First-principles data

Ti5Fe2Ru8Sn2Si3(116) surface (I4/mmm) by r²SCAN+rVV10 → surface energy 2.82 J/m2